We ran DFT (r2SCAN) on ScHf2Co [Pnma] and found that its mean Bader basin volume (Sc) is 12.4 Å³, its mean Bader basin volume (Hf) is 21.6 Å³ and its mean Bader basin volume (Co) is 22.7 Å³.
We ran DFT (r2SCAN) on PtGa8O8 [Fm-3m] and found that its mean Bader basin volume (Pt) is 25.1 Å³, its mean Bader basin volume (Ga) is 10.5 Å³ and its mean Bader basin volume (O) is 12.3 Å³.
We ran DFT (r2SCAN) on Ta2Pt9Al [P4/mmm] and found that its mean Bader basin volume (Ta) is 11.7 Å³, its mean Bader basin volume (Pt) is 17.2 Å³ and its mean Bader basin volume (Al) is 6.0 Å³.
When TbMnSi [Pnma] is calculated with DFT (r2SCAN), the mean Bader basin volume (Tb) is 17.6 Å³, the mean Bader basin volume (Mn) is 15.8 Å³ and the mean Bader basin volume (Si) is 24.3 Å³.
When ScRu4Ga3 [Pmmm] is calculated with DFT (r2SCAN), the mean Bader basin volume (Sc) is 9.2 Å³, the mean Bader basin volume (Ru) is 17.3 Å³ and the mean Bader basin volume (Ga) is 11.6 Å³.
We ran DFT (r2SCAN) on Ni3Au2Ga8 [Cmmm] and found that its mean Bader basin volume (Ni) is 12.9 Å³, its mean Bader basin volume (Au) is 24.1 Å³ and its mean Bader basin volume (Ga) is 14.5 Å³.
When SrPt2ZnAl [I-4m2] is calculated with DFT (r2SCAN), the mean Bader basin volume (Sr) is 17.8 Å³, the mean Bader basin volume (Pt) is 29.7 Å³, the mean Bader basin volume (Zn) is 13.8 Å³ and the mean Bader basin volume (Al) is 7.8 Å³.
When Sr5Nb5O17 [Pnnm] is calculated with DFT (r2SCAN), the mean Bader basin volume (Sr) is 16.5 Å³, the mean Bader basin volume (Nb) is 9.3 Å³ and the mean Bader basin volume (O) is 14.2 Å³.
We ran r2SCAN+rVV10 on Cs3Ru2As3 [P21/m] and found that its mean Bader basin volume (Cs) is 35.0 Å³, its mean Bader basin volume (Ru) is 19.6 Å³ and its mean Bader basin volume (As) is 29.3 Å³.
When Ta4NiSi [P4/mcc] is calculated with DFT (r2SCAN), the mean Bader basin volume (Ta) is 16.1 Å³, the mean Bader basin volume (Ni) is 14.1 Å³ and the mean Bader basin volume (Si) is 16.3 Å³.
We ran DFT (r2SCAN) on RaReH9 [P6_3/mmc] and found that its mean Bader basin volume (Ra) is 30.1 Å³, its mean Bader basin volume (Re) is 13.6 Å³ and its mean Bader basin volume (H) is 8.6 Å³.
When Sc4C2TeS [P-6m2] is calculated with DFT (r2SCAN), the mean Bader basin volume (Sc) is 10.2 Å³, the mean Bader basin volume (C) is 18.9 Å³, the mean Bader basin volume (Te) is 31.2 Å³ and the mean Bader basin volume (S) is 24.1 Å³.
When Na2ClF [P4/nmm] is calculated with DFT (r2SCAN), the mean Bader basin volume (Na) is 8.9 Å³, the mean Bader basin volume (Cl) is 37.9 Å³ and the mean Bader basin volume (F) is 16.5 Å³.
When LaTa2O5N [Pc] is calculated with DFT (r2SCAN), the mean Bader basin volume (La) is 18.1 Å³, the mean Bader basin volume (Ta) is 9.4 Å³, the mean Bader basin volume (O) is 13.2 Å³ and the mean Bader basin volume (N) is 15.1 Å³.
When Ti3Pt5 [Fmmm] is calculated with DFT (r2SCAN), the mean Bader basin volume (Ti) is 9.5 Å³ and the mean Bader basin volume (Pt) is 18.8 Å³.
When C20H6F10N2 [P-1] is calculated with r2SCAN+rVV10, the mean Bader basin volume (C) is 8.7 Å³, the mean Bader basin volume (H) is 5.9 Å³, the mean Bader basin volume (N) is 15.8 Å³ and the mean Bader basin volume (F) is 14.7 Å³.
When SrCa2 [I4/mmm] is calculated with DFT (r2SCAN), the mean Bader basin volume (Sr) is 35.0 Å³ and the mean Bader basin volume (Ca) is 53.0 Å³.
When ZnGa3Al12 [P4/mmm] is calculated with DFT (r2SCAN), the mean Bader basin volume (Zn) is 17.3 Å³, the mean Bader basin volume (Ga) is 20.0 Å³ and the mean Bader basin volume (Al) is 14.9 Å³.
When Y7Zn2Te2 [Imm2] is calculated with DFT (r2SCAN), the mean Bader basin volume (Y) is 21.7 Å³, the mean Bader basin volume (Zn) is 36.9 Å³ and the mean Bader basin volume (Te) is 41.1 Å³.
We ran DFT (r2SCAN) on AgPdAsO6 [P-31c] and found that its mean Bader basin volume (Ag) is 13.7 Å³, its mean Bader basin volume (Pd) is 10.6 Å³, its mean Bader basin volume (As) is 6.0 Å³ and its mean Bader basin volume (O) is 11.4 Å³.
We ran DFT (r2SCAN) on Ca2Rh3 [Cmce] and found that its mean Bader basin volume (Ca) is 13.9 Å³ and its mean Bader basin volume (Rh) is 24.6 Å³.
We ran r2SCAN+rVV10 on Cs2FeTe2 [Ibam] and found that its mean Bader basin volume (Cs) is 41.9 Å³, its mean Bader basin volume (Fe) is 15.7 Å³ and its mean Bader basin volume (Te) is 52.5 Å³.
When Ti4Zn3In [P4/mmm] is calculated with DFT (r2SCAN), the mean Bader basin volume (Ti) is 12.7 Å³, the mean Bader basin volume (Zn) is 18.8 Å³ and the mean Bader basin volume (In) is 23.6 Å³.
We ran DFT (r2SCAN) on palmierite-type Pb3V2O8 and found that its mean Bader basin volume (Pb) is 20.1 Å³, its mean Bader basin volume (V) is 7.3 Å³ and its mean Bader basin volume (O) is 14.2 Å³.